Relaxed structures from a DFT study of a Si dangling bond (backed by two Si and one O) near the interface of SiO2 on Si0.75Ge0.25(001) strained to Si

They can include metastable forms and reference structures, such as a clean host or a free molecule. Learned potentials proposed many of the starting structures, and made any amorphous part.

A reaction's end (Ge20H6O69Si113, charge +1, net moment 1 μB), relaxed in r2SCAN:
208
Lattice="10.8886 0 0 0 10.8886 0 0.5327 0.1803 30.2467" pbc="T T T"
H 2.813 2.445 0.032
O 8.344 2.703 0.241
O 2.831 8.171 0.155
Si 1.652 7.101 0.598
Si 7.263 1.56 0.74
Si 4.371 4.185 0.736
Si 7.509 7.396 0.739
Si 3.965 9.268 0.652
Si 1.397 1.251 0.828
Si 9.467 3.773 0.809
Si 9.2 9.147 0.767
Si 2.791 5.456 1.915
Si 8.35 5.522 1.944
Si 5.627 8.182 1.946
Si 5.675 2.743 2.032
Si 0.114 8.197 1.99
Si 2.878 10.838 2.052
Si 8.293 10.861 2.105
Si 0.083 2.628 2.166
Si 4.24 6.787 3.292
Si 4.232 1.39 3.355
Si 1.515 4.068 3.36
Si 7.005 4.151 3.368
Si 9.71 6.794 3.385
Si 1.471 9.51 3.404
Si 6.869 9.547 3.42
Si 9.64 1.274 3.511
Si 2.893 2.751 4.736
Si 2.899 8.158 4.699
Si 8.313 8.181 4.719
Si 8.328 2.761 4.761
Ge 0.146 5.412 4.785
Ge 5.558 5.433 4.755
Ge 5.535 10.903 4.812
Ge 0.134 10.822 4.858
Ge 1.532 1.39 6.171
Ge 6.962 1.41 6.181
Si 4.213 4.071 6.173
Si 9.664 4.055 6.188
Ge 1.552 6.821 6.159
Ge 6.961 6.835 6.156
Si 4.173 9.502 6.168
Si 9.621 9.471 6.204
Si 8.316 5.428 7.535
Si 0.132 8.152 7.546
Si 5.561 8.188 7.543
Si 0.133 2.723 7.567
Si 5.573 2.752 7.56
Si 2.889 5.435 7.561
Si 2.858 10.872 7.553
Si 8.31 10.883 7.559
Si 4.204 1.379 8.883
Si 9.652 1.366 8.932
Si 1.523 4.063 8.907
Si 6.963 4.083 8.915
Si 4.22 6.827 8.925
Si 9.666 6.788 8.893
Si 1.49 9.512 8.905
Si 6.929 9.534 8.907
Si 8.309 8.161 10.23
Si 2.896 2.736 10.281
Si 8.313 2.744 10.305
Ge 5.586 5.436 10.306
Ge 11.017 5.401 10.284
Si 2.863 8.197 10.289
Ge 5.537 10.907 10.283
Ge 11.008 10.858 10.312
Ge 1.547 1.37 11.693
Ge 6.901 1.415 11.714
Si 4.228 4.067 11.706
Si 9.668 4.062 11.717
Ge 1.525 6.79 11.686
Ge 6.99 6.831 11.709
Si 9.606 9.471 11.657
Si 4.176 9.565 11.696
Si 10.946 8.101 13.017
Si 5.567 8.234 13.009
Si 8.232 10.822 12.995
Si 11.051 2.718 13.06
Si 2.921 5.43 13.081
Si 8.346 5.43 13.108
Si 2.87 10.903 13.148
Si 5.546 2.782 13.172
Si 9.613 1.288 14.256
Si 1.427 9.428 14.323
Si 1.565 4.057 14.423
Si 4.277 6.885 14.383
Si 6.888 9.528 14.439
Si 6.985 4.136 14.514
Si 9.657 6.8 14.511
Si 4.194 1.421 14.572
Si 10.905 10.752 15.59
Si 8.383 2.651 15.708
Si 2.812 8.158 15.708
Ge 11.099 5.412 15.829
Si 8.282 8.221 15.812
Ge 5.777 5.74 15.853
Ge 5.588 10.918 15.914
Si 3.034 2.972 15.96
O 1.082 0.9 16.284
Si 10.083 3.618 16.991
Si 4.215 4.603 17.097
Si 1.822 6.576 17.134
Si 3.958 9.618 17.097
Si 9.428 9.76 17.105
Si 7.307 1.164 17.161
Si 0.815 2.004 17.443
O 2.324 2.619 17.458
Ge 6.944 7.187 17.506
O 3.035 5.608 17.661
O 8.376 10.907 17.659
H 3.029 10.548 17.798
O 5.026 3.984 18.364
H 9.65 3.984 18.352
O 10.002 8.972 18.426
O 6.814 2.017 18.461
O 1.113 7.219 18.45
Si 5.342 8.574 18.613
O 11.195 1.188 18.747
Si 6.332 3.415 19.119
O 7.557 4.485 19.16
O 9.596 6.424 19.199
Si 10.638 7.678 19.178
Si 8.014 6.04 19.384
O 5.93 9.873 19.455
O 4.763 7.542 19.762
Si 10.912 1.245 20.334
O 5.861 3.124 20.622
O 9.323 1.194 20.704
O 11.041 8.147 20.673
O 0.661 2.626 20.847
O 4.636 0.814 21.016
O 7.739 6.356 20.97
Si 5.627 10.432 20.951
O 0.694 10.796 20.974
O 3.254 3.006 21.198
Si 4.556 7.692 21.366
Si 4.704 2.372 21.454
O 1.578 4.989 21.595
Si 10.925 9.458 21.612
O 7.026 10.916 21.574
Si 1.772 3.368 21.743
O 3.029 7.292 21.712
Si 8.584 0.273 21.827
O 4.919 9.222 21.776
O 9.343 9.733 21.864
O 5.51 6.7 22.207
Si 7.009 6.142 22.404
Si 2.313 6.09 22.521
O 6.981 4.583 22.87
O 5.168 2.575 22.999
O 0.772 9.183 23.017
O 1.512 2.834 23.246
O 8.723 0.995 23.263
O 3.458 5.264 23.323
O 1.318 6.694 23.637
O 7.697 6.997 23.601
Si 6.184 3.534 23.821
H 2.002 3.218 23.979
Si 0.657 8.065 24.169
O 10.017 7.754 24.509
Si 8.052 1.226 24.702
O 7.172 2.583 24.674
O 5.334 4.403 24.902
Si 3.904 5.142 24.855
Si 8.568 7.251 24.935
O 7.138 10.821 25.114
O 2.755 4.196 25.518
O 1.377 8.598 25.499
O 3.995 6.586 25.563
O 9.262 1.444 25.753
O 8.684 5.853 25.768
O 7.949 8.406 25.903
O 5.425 8.819 25.936
H 2.853 10.6 26.006
Si 6.854 9.578 26.12
O 0.692 2.741 26.314
Si 4.512 7.673 26.643
Si 2.154 9.462 26.613
Si 10.107 2.271 26.838
Si 1.962 3.607 26.784
O 9.314 3.639 27.21
Si 8.925 5.214 27.23
O 3.243 8.442 27.292
O 2.997 2.624 27.576
O 6.873 10.228 27.618
O 5.218 4.14 27.698
O 1.58 4.84 27.746
O 1.099 10.028 27.706
O 5.348 6.83 27.768
O 10.119 6.052 27.973
O 10.346 1.254 28.082
O 5.269 1.457 28.07
O 7.546 5.349 28.067
Si 4.456 2.822 28.199
Si 5.973 5.452 28.331
Si 6.135 0.234 28.734
Si 0.554 5.552 28.771
Si 11.108 10.877 28.753
O 1.372 6.733 29.517
O 10.064 9.877 29.485
H 7.727 7.345 29.555
O 5.117 10.19 29.573
O 7.23 0.955 29.67
O 4.143 3.204 29.842
O 10.952 4.428 29.819
O 1.204 0.569 29.905
O 5.706 5.33 29.935

A reaction's end (Ge20H6O69Si113, charge +1, net moment 1 μB), relaxed in r2SCAN:
208
Lattice="10.8886 0 0 0 10.8886 0 0.5327 0.1803 30.2467" pbc="T T T"
O 2.815 8.204 0.136
O 8.342 2.729 0.21
Si 1.645 7.128 0.594
Si 3.948 9.306 0.632
Si 1.359 1.274 0.678
Si 7.242 1.606 0.726
Si 4.399 4.163 0.741
Si 7.467 7.382 0.735
Si 9.143 9.12 0.735
Si 9.469 3.794 0.784
Si 2.802 5.466 1.879
Si 8.356 5.537 1.937
Si 5.603 8.205 1.931
Si 2.866 0.035 1.975
Si 0.099 8.233 1.963
Si 0.105 2.649 2.108
Si 5.714 2.792 2.079
Si 8.281 10.874 2.053
Si 4.237 1.418 3.329
Si 1.518 4.09 3.325
Si 4.225 6.805 3.27
Si 1.479 9.568 3.345
Si 7.043 4.179 3.394
Si 9.715 6.82 3.366
Si 6.864 9.568 3.392
Si 9.65 1.294 3.451
Si 2.893 2.773 4.709
Si 8.359 2.772 4.75
Ge 5.56 5.464 4.739
Si 2.89 8.195 4.658
Si 8.309 8.203 4.696
Ge 5.528 0.032 4.787
Ge 0.149 5.427 4.759
Ge 0.134 10.848 4.82
Ge 1.531 1.411 6.144
Si 4.214 4.091 6.149
Ge 1.555 6.847 6.125
Ge 6.962 6.861 6.142
Si 4.17 9.519 6.144
Ge 6.967 1.425 6.151
Si 9.681 4.071 6.178
Si 9.625 9.494 6.174
Si 5.577 2.767 7.533
Si 8.317 5.442 7.515
Si 2.889 5.458 7.534
Si 5.558 8.208 7.527
Si 11.02 8.169 7.519
Si 2.856 10.889 7.528
Si 8.311 10.898 7.536
Si 0.143 2.739 7.557
Si 4.206 1.394 8.86
Si 9.654 1.38 8.912
Si 1.532 4.082 8.89
Si 6.964 4.095 8.895
Si 4.22 6.841 8.908
Si 9.668 6.804 8.872
Si 1.491 9.526 8.883
Si 6.932 9.55 8.889
Si 8.309 8.172 10.212
Si 2.901 2.75 10.262
Si 8.312 2.755 10.288
Ge 5.585 5.446 10.288
Ge 11.018 5.415 10.266
Si 2.861 8.209 10.272
Ge 5.537 10.92 10.265
Ge 11.007 10.868 10.293
Si 9.607 9.48 11.643
Ge 1.55 1.379 11.672
Ge 6.902 1.425 11.701
Si 4.23 4.076 11.693
Si 9.67 4.072 11.7
Ge 1.523 6.802 11.674
Ge 6.991 6.841 11.691
Si 4.178 9.575 11.679
Si 11.054 2.724 13.041
Si 10.943 8.111 13.01
Si 5.567 8.241 12.994
Si 8.232 10.829 12.984
Si 2.921 5.439 13.067
Si 8.346 5.439 13.092
Si 2.869 10.911 13.132
Si 5.545 2.787 13.163
Si 9.62 1.292 14.243
Si 1.429 9.438 14.314
Si 1.566 4.06 14.407
Si 4.279 6.891 14.371
Si 6.887 9.533 14.429
Si 6.987 4.14 14.5
Si 9.651 6.805 14.502
Si 4.192 1.422 14.564
Si 10.902 10.754 15.587
Si 8.384 2.653 15.692
Si 2.815 8.164 15.698
Ge 11.097 5.412 15.812
Ge 5.775 5.739 15.844
Si 8.268 8.22 15.811
Ge 5.585 10.918 15.91
Si 3.032 2.975 15.95
O 1.071 0.892 16.308
Si 10.077 3.623 16.98
Si 7.309 1.167 17.145
Si 4.216 4.602 17.09
Si 1.823 6.576 17.113
Si 3.957 9.618 17.102
Si 9.421 9.758 17.096
Si 0.81 2.014 17.448
O 2.319 2.63 17.45
Ge 6.924 7.188 17.509
O 3.036 5.611 17.649
O 8.376 10.911 17.653
H 3.022 10.548 17.795
H 9.633 3.993 18.336
O 6.815 2.024 18.445
O 5.02 3.99 18.369
O 1.109 7.217 18.428
O 9.999 8.974 18.422
Si 5.314 8.56 18.637
O 11.208 1.224 18.776
Si 6.324 3.41 19.117
O 7.544 4.485 19.187
O 9.592 6.418 19.181
Si 10.636 7.671 19.158
Si 8.008 6.043 19.374
O 5.911 9.842 19.502
O 4.708 7.53 19.781
Si 10.906 1.225 20.356
O 5.852 3.082 20.616
O 9.313 1.148 20.71
O 11.051 8.12 20.657
O 0.634 2.589 20.941
O 7.746 6.387 20.961
Si 5.626 10.383 21.006
O 0.695 10.767 20.971
O 4.644 0.772 21.099
O 3.254 2.962 21.226
Si 4.538 7.641 21.392
Si 4.714 2.344 21.478
Si 10.936 9.422 21.604
O 7.031 10.862 21.626
O 1.575 4.928 21.686
Si 8.594 0.225 21.842
Si 1.781 3.309 21.803
O 3.026 7.223 21.791
O 4.922 9.162 21.825
O 9.355 9.687 21.871
O 5.495 6.617 22.196
Si 7.021 6.13 22.388
Si 2.301 6.035 22.61
O 7.048 4.564 22.837
O 5.183 2.601 23.018
O 0.793 9.142 23.004
O 8.77 0.951 23.275
O 1.579 2.756 23.315
O 3.413 5.194 23.449
O 7.667 7.001 23.598
O 1.292 6.659 23.703
Si 6.245 3.541 23.807
H 2.252 2.972 23.963
Si 0.637 8.055 24.18
O 9.985 7.78 24.497
Si 8.082 1.206 24.7
O 7.224 2.574 24.651
O 5.442 4.445 24.899
Si 3.978 5.1 24.939
Si 8.544 7.258 24.93
O 7.147 10.816 25.104
O 1.341 8.607 25.511
O 3.995 6.548 25.637
O 2.971 4.031 25.696
O 9.284 1.434 25.769
O 8.681 5.854 25.75
O 7.918 8.399 25.91
O 5.399 8.833 25.948
H 2.811 10.61 26.033
Si 6.837 9.587 26.122
O 0.728 2.713 26.386
Si 2.117 9.462 26.63
Si 4.5 7.688 26.677
Si 1.916 3.678 26.828
Si 10.101 2.263 26.87
O 9.343 3.658 27.198
Si 8.895 5.224 27.22
O 3.213 8.447 27.299
O 6.856 10.276 27.602
O 5.124 4.2 27.709
O 1.495 4.969 27.652
O 1.061 10.028 27.722
O 5.349 6.881 27.813
O 2.867 2.731 27.941
O 5.194 1.479 27.998
O 7.499 5.312 28.021
O 10.042 6.104 27.99
O 10.339 1.252 28.118
Si 4.539 2.878 28.402
Si 5.946 5.485 28.364
Si 6.094 0.28 28.707
H 2.388 2.431 28.794
Si 11.384 5.627 28.765
Si 11.009 10.805 28.775
O 9.919 9.788 29.402
O 1.342 6.78 29.504
H 7.705 7.329 29.546
O 5.095 10.212 29.535
O 7.152 1.062 29.634
O 10.95 4.444 29.769
O 1.013 0.384 30.041
O 4.348 3.14 29.969
O 5.734 5.37 29.965

A reaction's end (Ge20H6O69Si113, charge +1, net moment 1 μB), relaxed in r2SCAN:
208
Lattice="10.8886 0 0 0 10.8886 0 0.5327 0.1803 30.2467" pbc="T T T"
O 8.343 2.703 0.243
O 2.814 8.186 0.161
Si 1.666 7.102 0.637
Si 3.941 9.307 0.639
Si 1.365 1.318 0.729
Si 7.227 1.559 0.734
Si 4.328 4.107 0.662
Si 7.462 7.409 0.711
Si 9.169 9.133 0.741
Si 9.408 3.735 0.939
Si 2.808 5.428 1.898
Si 8.335 5.569 1.934
Si 5.593 8.195 1.941
Si 2.85 0.034 1.997
Si 5.666 2.765 2.027
Si 0.101 8.218 1.977
Si 8.274 10.853 2.082
Si 0.073 2.587 2.226
Si 4.236 1.4 3.341
Si 4.227 6.779 3.279
Si 1.513 4.076 3.359
Si 7.016 4.142 3.357
Si 9.718 6.809 3.382
Si 1.483 9.55 3.36
Si 6.857 9.543 3.41
Si 9.604 1.244 3.53
Si 2.894 2.751 4.728
Ge 5.564 5.439 4.739
Si 2.888 8.17 4.668
Si 8.304 8.184 4.714
Si 8.319 2.758 4.769
Ge 0.14 5.411 4.783
Ge 5.523 10.903 4.8
Ge 0.136 10.811 4.854
Ge 1.55 6.833 6.141
Ge 1.527 1.393 6.161
Ge 6.945 1.408 6.178
Si 4.214 4.074 6.16
Si 9.661 4.055 6.188
Ge 6.958 6.836 6.152
Si 4.164 9.5 6.154
Si 9.619 9.468 6.2
Si 2.888 5.443 7.545
Si 8.31 5.427 7.533
Si 11.016 8.149 7.543
Si 5.554 8.189 7.535
Si 2.852 10.871 7.543
Si 0.133 2.724 7.564
Si 5.563 2.753 7.558
Si 8.306 10.884 7.551
Si 4.196 1.377 8.878
Si 9.649 1.366 8.925
Si 1.526 4.067 8.896
Si 6.958 4.081 8.911
Si 4.217 6.827 8.919
Si 9.664 6.785 8.89
Si 1.487 9.512 8.899
Si 6.926 9.533 8.899
Si 8.306 8.16 10.225
Si 2.892 2.736 10.276
Si 8.31 2.742 10.301
Ge 5.582 5.436 10.302
Ge 11.017 5.399 10.279
Si 2.861 8.197 10.284
Ge 5.534 10.906 10.276
Ge 11.005 10.858 10.307
Ge 1.544 1.37 11.688
Ge 6.898 1.414 11.71
Si 4.226 4.065 11.703
Si 9.668 4.061 11.712
Ge 1.523 6.79 11.682
Ge 6.988 6.831 11.705
Si 9.603 9.47 11.653
Si 4.175 9.564 11.692
Si 10.945 8.101 13.014
Si 5.566 8.234 13.006
Si 8.229 10.82 12.992
Si 11.05 2.717 13.057
Si 2.921 5.43 13.078
Si 8.346 5.43 13.103
Si 2.869 10.903 13.143
Si 5.544 2.78 13.17
Si 9.612 1.285 14.252
Si 1.429 9.428 14.32
Si 1.565 4.056 14.418
Si 4.279 6.884 14.381
Si 6.886 9.527 14.44
Si 6.985 4.135 14.51
Si 9.656 6.8 14.507
Si 4.193 1.417 14.572
Si 10.906 10.753 15.587
Si 8.383 2.65 15.702
Si 2.814 8.157 15.706
Ge 11.099 5.412 15.824
Si 8.283 8.222 15.812
Ge 5.78 5.74 15.854
Ge 5.585 10.915 15.919
Si 3.035 2.973 15.957
O 1.082 0.905 16.278
Si 10.08 3.62 16.985
Si 4.219 4.603 17.097
Si 1.824 6.574 17.129
Si 3.96 9.608 17.107
Si 9.43 9.763 17.102
Si 7.308 1.165 17.158
Si 0.814 2.007 17.437
O 2.323 2.623 17.455
Ge 6.95 7.186 17.511
O 3.038 5.608 17.659
O 8.377 10.908 17.657
H 3.025 10.534 17.805
H 9.645 3.986 18.345
O 5.031 3.988 18.367
O 1.116 7.22 18.444
O 10.004 8.973 18.423
O 6.821 2.023 18.458
Si 5.349 8.57 18.626
O 11.192 1.19 18.74
Si 6.337 3.418 19.121
O 7.56 4.49 19.172
O 9.603 6.428 19.207
Si 10.644 7.682 19.175
Si 8.021 6.043 19.397
O 5.933 9.876 19.46
O 4.794 7.537 19.788
Si 10.915 1.26 20.327
O 5.867 3.117 20.622
O 9.328 1.215 20.706
O 11.057 8.158 20.665
O 0.668 2.645 20.825
O 4.63 0.814 21.018
O 7.754 6.357 20.987
Si 5.633 10.44 20.954
O 0.697 10.812 20.972
O 3.26 3.016 21.189
Si 4.586 7.695 21.392
Si 4.704 2.372 21.452
O 1.591 5.003 21.591
Si 10.926 9.47 21.6
O 7.028 10.945 21.569
Si 1.778 3.381 21.729
O 3.056 7.298 21.736
Si 8.59 0.284 21.819
O 4.944 9.229 21.792
O 9.34 9.738 21.835
O 5.54 6.713 22.247
Si 7.034 6.13 22.424
Si 2.322 6.098 22.529
O 6.997 4.564 22.861
O 5.163 2.575 22.999
O 0.761 9.199 23.011
O 1.511 2.839 23.229
O 8.742 0.983 23.266
O 3.453 5.261 23.339
O 1.311 6.707 23.629
O 7.744 6.946 23.64
Si 6.192 3.525 23.816
H 2.018 3.205 23.959
Si 0.667 8.085 24.167
O 10.034 7.787 24.552
Si 8.05 1.205 24.696
O 7.177 2.566 24.665
O 5.358 4.413 24.893
Si 3.917 5.127 24.865
Si 8.596 7.249 24.976
O 7.139 10.795 25.09
O 2.782 4.151 25.518
O 1.418 8.622 25.477
O 3.978 6.567 25.582
O 9.25 1.417 25.765
O 8.774 5.873 25.844
O 7.937 8.393 25.927
O 5.413 8.81 25.924
Si 6.84 9.573 26.118
H 2.866 10.625 26.056
O 0.686 2.721 26.292
Si 4.509 7.665 26.647
Si 2.166 9.468 26.623
Si 10.111 2.24 26.834
Si 1.968 3.569 26.767
O 9.33 3.609 27.238
Si 8.889 5.166 27.284
O 3.241 8.435 27.301
O 6.851 10.25 27.601
O 2.938 2.626 27.651
O 5.118 4.154 27.683
O 1.529 4.846 27.681
O 1.084 9.995 27.711
O 5.352 6.836 27.769
O 5.23 1.471 28.041
O 7.485 5.279 28.05
O 10.369 1.243 28.09
O 10.032 5.956 28.186
Si 4.405 2.83 28.305
Si 5.91 5.427 28.334
Si 6.099 0.265 28.708
Si 0.59 5.565 28.748
Si 11.08 10.831 28.758
O 10 9.829 29.438
O 1.379 6.694 29.549
H 7.694 7.332 29.53
O 7.204 0.98 29.648
O 5.109 10.19 29.552
O 4.202 3.156 29.887
O 11.129 4.278 29.853
O 5.682 5.347 29.942
O 1.123 0.462 29.975
H 0.989 3.628 29.973

A reaction's end (Ge20H6O69Si113, charge +1, net moment 1 μB), relaxed in HSE06:
208
Lattice="10.8886 0 0 0 10.8886 0 0.5327 0.1803 30.2467" pbc="T T T"
H 2.858 2.475 0.023
O 2.837 8.169 0.179
O 8.338 2.708 0.272
Si 1.66 7.098 0.615
Si 4.388 4.192 0.747
Si 3.97 9.267 0.669
Si 1.386 1.243 0.839
Si 7.264 1.559 0.762
Si 9.46 3.777 0.836
Si 7.518 7.399 0.77
Si 9.211 9.149 0.789
Si 2.801 5.458 1.927
Si 5.676 2.74 2.049
Si 8.348 5.523 1.973
Si 0.119 8.191 2.006
Si 5.63 8.182 1.963
Si 2.872 10.833 2.06
Si 8.297 10.861 2.121
Si 0.081 2.628 2.178
Si 4.243 6.787 3.305
Si 4.225 1.388 3.361
Si 1.521 4.064 3.364
Si 7.003 4.149 3.385
Si 9.713 6.794 3.4
Si 1.476 9.505 3.415
Si 6.873 9.546 3.431
Si 9.641 1.277 3.522
Si 2.893 2.749 4.742
Si 2.9 8.155 4.707
Si 8.315 8.181 4.726
Si 8.327 2.759 4.77
Ge 0.151 5.407 4.791
Ge 5.556 5.431 4.767
Ge 5.532 10.903 4.816
Ge 0.134 10.819 4.865
Ge 1.531 1.389 6.176
Ge 6.959 1.409 6.186
Si 4.21 4.068 6.179
Si 9.665 4.052 6.192
Ge 1.555 6.817 6.165
Ge 6.962 6.835 6.162
Si 4.172 9.5 6.172
Si 9.62 9.47 6.21
Si 8.317 5.424 7.536
Si 11.018 8.149 7.546
Si 5.559 8.187 7.546
Si 11.019 2.721 7.57
Si 5.57 2.75 7.562
Si 2.888 5.431 7.566
Si 2.858 10.868 7.554
Si 8.308 10.88 7.561
Si 4.201 1.378 8.88
Si 9.648 1.365 8.929
Si 1.522 4.059 8.906
Si 6.963 4.079 8.911
Si 4.217 6.826 8.924
Si 9.664 6.787 8.89
Si 1.489 9.508 8.901
Si 6.928 9.531 8.905
Si 8.306 8.157 10.223
Si 2.893 2.732 10.275
Si 8.309 2.741 10.3
Ge 5.585 5.434 10.3
Ge 11.014 5.4 10.28
Si 2.859 8.194 10.284
Ge 5.536 10.905 10.279
Ge 11.005 10.855 10.304
Si 9.602 9.468 11.648
Ge 1.545 1.366 11.684
Ge 6.898 1.414 11.712
Si 4.224 4.063 11.696
Si 9.662 4.06 11.707
Ge 1.522 6.789 11.684
Ge 6.986 6.83 11.702
Si 4.17 9.564 11.687
Si 11.046 2.716 13.044
Si 10.94 8.104 13.01
Si 5.559 8.233 12.996
Si 8.23 10.815 12.985
Si 2.921 5.425 13.07
Si 8.341 5.427 13.096
Si 2.866 10.899 13.138
Si 5.537 2.781 13.164
Si 9.613 1.285 14.239
Si 1.424 9.43 14.315
Si 1.559 4.052 14.402
Si 4.272 6.883 14.369
Si 6.88 9.524 14.423
Si 6.978 4.135 14.497
Si 9.646 6.801 14.493
Si 4.184 1.418 14.56
Si 10.897 10.752 15.578
Si 8.377 2.647 15.679
Si 2.809 8.154 15.694
Ge 11.094 5.411 15.798
Ge 5.774 5.742 15.838
Si 8.264 8.213 15.795
Si 3.019 2.969 15.942
Ge 5.581 10.915 15.897
O 1.063 0.885 16.3
Si 10.072 3.622 16.955
Si 7.303 1.165 17.135
Si 4.205 4.6 17.072
Si 1.815 6.57 17.112
Si 3.957 9.612 17.084
Si 9.411 9.754 17.075
Si 0.8 2.011 17.433
O 2.307 2.623 17.434
Ge 6.935 7.183 17.5
O 3.026 5.603 17.635
O 8.369 10.906 17.626
H 3.024 10.538 17.779
O 5.024 3.982 18.333
H 9.626 4.002 18.306
O 6.812 2.027 18.428
O 1.096 7.211 18.421
O 9.991 8.96 18.385
Si 5.334 8.575 18.609
O 11.179 1.235 18.756
Si 6.322 3.415 19.096
O 7.546 4.484 19.152
O 9.587 6.428 19.195
Si 10.629 7.68 19.151
Si 8.01 6.034 19.382
O 5.916 9.873 19.448
O 4.76 7.549 19.761
Si 10.902 1.267 20.341
O 5.838 3.118 20.592
O 11.04 8.169 20.635
O 9.316 1.211 20.719
O 0.649 2.638 20.873
Si 5.621 10.433 20.942
O 4.629 0.812 21.008
O 7.742 6.339 20.969
O 0.684 10.811 20.96
O 3.242 2.999 21.206
Si 4.695 2.368 21.44
Si 4.562 7.698 21.364
O 1.582 4.992 21.617
Si 10.918 9.468 21.584
O 7.022 10.915 21.557
O 3.04 7.288 21.713
Si 8.576 0.272 21.821
Si 1.768 3.372 21.76
O 4.915 9.228 21.772
O 9.338 9.735 21.835
O 5.527 6.721 22.206
Si 7.016 6.142 22.404
Si 2.318 6.1 22.529
O 6.963 4.588 22.876
O 5.172 2.569 22.978
O 0.758 9.189 22.99
O 8.71 0.964 23.27
O 1.516 2.839 23.262
O 3.459 5.278 23.337
O 1.325 6.718 23.635
O 7.721 6.983 23.6
Si 6.174 3.525 23.812
H 1.982 3.242 23.996
Si 0.659 8.089 24.157
O 10.026 7.77 24.515
Si 8.051 1.224 24.704
O 7.168 2.575 24.656
O 5.313 4.367 24.903
Si 3.904 5.141 24.864
Si 8.582 7.255 24.935
O 7.141 10.83 25.149
O 2.737 4.225 25.534
O 1.384 8.645 25.472
O 4.031 6.58 25.569
O 9.269 1.467 25.739
O 8.708 5.866 25.777
O 7.949 8.409 25.894
O 5.432 8.822 25.97
H 2.871 10.615 26.042
Si 6.862 9.58 26.14
O 0.704 2.74 26.339
Si 2.157 9.469 26.615
Si 4.518 7.668 26.656
Si 10.111 2.273 26.838
Si 1.971 3.609 26.801
O 9.322 3.643 27.211
Si 8.942 5.22 27.233
O 3.232 8.426 27.28
O 3.03 2.632 27.564
O 6.884 10.22 27.643
O 5.257 4.131 27.712
O 1.097 10.018 27.712
O 1.591 4.816 27.791
O 5.343 6.821 27.786
O 10.141 6.046 27.977
O 10.335 1.235 28.066
O 5.28 1.449 28.087
O 7.563 5.37 28.067
Si 4.481 2.82 28.197
Si 5.992 5.453 28.341
Si 6.145 0.229 28.754
Si 0.561 5.546 28.795
Si 11.11 10.876 28.754
O 1.383 6.723 29.54
O 10.08 9.881 29.511
H 7.745 7.338 29.587
O 5.128 10.189 29.596
O 7.228 0.957 29.693
O 4.159 3.211 29.842
O 1.207 0.597 29.887
O 10.937 4.445 29.85
O 5.728 5.323 29.943
